Calculated properties

rutile TiO2 (P42/mnm), Al on Ti's site, with the pure elements as reservoirs
functional: HSE
remark: a hybrid suits this metal reservoir poorly; not checked against measurements
defect formation energy ΔH<sub>D</sub>,q (q = +1, E<sub>F</sub> = E<sub>V</sub>): 2.42 eV

MgZnO2 (No. 26), K substituting for Zn, atomically ordered alloy, growth limit most favourable to defect formation, potassium and zinc chemical potentials of -1.68 and -2.18 eV, respectively, measured from the elements
functional: r2SCAN with HSE06 band edges
remark: the host itself is unstable; the chemical potentials are unsure; not converged with the cell's size; not checked against measurements
defect formation energy ΔH<sub>D</sub>,q (q = +1, E<sub>F</sub> = E<sub>V</sub>): 3.71 eV
defect formation energy ΔH<sub>D</sub>,q (q = -1, E<sub>F</sub> = E<sub>V</sub>): 4.24 eV
midgap formation energy: 2.31 eV

YAG (yttrium aluminium garnet), Cu<sub>Y</sub>, in the growth that favours it most, with chemical potentials relative to the elements of -0.47 eV for Cu and -8.43 eV for Y
functional: r2SCAN with HSE06 band edges
remark: not checked against measurements
defect formation energy ΔH<sub>D</sub>,q (q = 0, E<sub>F</sub> = E<sub>V</sub>): 2.81 eV
defect formation energy ΔH<sub>D</sub>,q (q = -1, E<sub>F</sub> = E<sub>V</sub>): 4.47 eV
defect formation energy ΔH<sub>D</sub>,q (q = -2, E<sub>F</sub> = E<sub>V</sub>): 8.55 eV
midgap formation energy: 1.35 eV

orthorhombic tritantalum pentanitride, Re<sub>Ta</sub>, on the 8f site with 6 N neighbours at a mean 2.09 Å, with chemical potentials relative to the elements of 0 eV for Re and -1.68 eV for Ta
functional: r2SCAN with HSE06 band edges
remark: the defect may not keep this charge in a larger cell; not checked against measurements
defect formation energy ΔH<sub>D</sub>,q (q = -3, E<sub>F</sub> = E<sub>V</sub>): 9.28 eV

rhombohedral barium metatitanate (R3m, no. 160), B<sub>O</sub>, with the pure elements as reservoirs
functional: HSE
remark: not checked against measurements
defect formation energy ΔH<sub>D</sub>,q (q = +4, E<sub>F</sub> = E<sub>V</sub>): -6.69 eV

stibnite diantimony trisulfide, Ar<sub>i</sub>, in the growth that favours it most, with chemical potentials relative to the elements of 0 eV for Ar
functional: r2SCAN+rVV10 with HSE06 band edges
remark: a lower state may be missing; not converged with the cell's size; not checked against measurements
defect formation energy ΔH<sub>D</sub>,q (q = +1, E<sub>F</sub> = E<sub>V</sub>): 2.04 eV
defect formation energy ΔH<sub>D</sub>,q (q = 0, E<sub>F</sub> = E<sub>V</sub>): 1.78 eV
defect formation energy ΔH<sub>D</sub>,q (q = -2, E<sub>F</sub> = E<sub>V</sub>): 4.91 eV
midgap formation energy: 1.78 eV

InAl3P4 (P-43m), interstitial W, an ordered alloy, in the growth that favours it most, with chemical potentials relative to the elements of -0.09 eV for W
functional: r2SCAN with HSE06 band edges
remark: a lower state may be missing; the defect may not keep this charge in a larger cell; not checked against measurements
defect formation energy ΔH<sub>D</sub>,q (q = -1, E<sub>F</sub> = E<sub>V</sub>): 7.41 eV

ferroelectric LiNbO3 (R3c), Fe on Li's site, in the growth that favours it most, with chemical potentials relative to the elements of 0 eV for Fe and -2.33 eV for Li
functional: r2SCAN with HSE06 band edges
remark: not checked against measurements
defect formation energy ΔH<sub>D</sub>,q (q = -1, E<sub>F</sub> = E<sub>V</sub>): 5.29 eV
midgap formation energy: -1.77 eV

galena (lead monosulfide), H<sub>i</sub>, in the growth that favours it most, with chemical potentials relative to the elements of -0.71 eV for H
functional: r2SCAN+rVV10 with HSE06 band edges
remark: not checked against measurements
defect formation energy ΔH<sub>D</sub>,q (q = +1, E<sub>F</sub> = E<sub>V</sub>): 1.19 eV
defect formation energy ΔH<sub>D</sub>,q (q = -1, E<sub>F</sub> = E<sub>V</sub>): 2.54 eV
midgap formation energy: 1.60 eV

HfZrO4 (P21), interstitial Li, an ordered alloy, in the growth that favours it most, with chemical potentials relative to the elements of -0.61 eV for Li
functional: r2SCAN with HSE06 band edges + a polaron self-interaction correction
remark: a lower state may be missing; not checked against measurements
defect formation energy ΔH<sub>D</sub>,q (q = 0, E<sub>F</sub> = E<sub>V</sub>): 2.05 eV

Ga7AlAs8 (F-43m), Li on Ga's site, an ordered alloy, on the 24g site with 4 As neighbours at a mean 2.46 Å, in the growth that favours it most, with chemical potentials relative to the elements of -1.15 eV for Li and -0.89 eV for Ga
functional: r2SCAN with HSE06 band edges + a hydrogenic model with r2SCAN's band mass
remark: not checked against measurements
defect formation energy ΔH<sub>D</sub>,q (q = 0, E<sub>F</sub> = E<sub>V</sub>): 2.32 eV
defect formation energy ΔH<sub>D</sub>,q (q = -1, E<sub>F</sub> = E<sub>V</sub>): 2.36 eV

zircon (ZrSiO<sub>4</sub>), B<sub>O</sub>, with the pure elements as reservoirs
functional: HSE
remark: an unsure finite-size correction; not checked against measurements
defect formation energy ΔH<sub>D</sub>,q (q = +5, E<sub>F</sub> = E<sub>V</sub>): -8.39 eV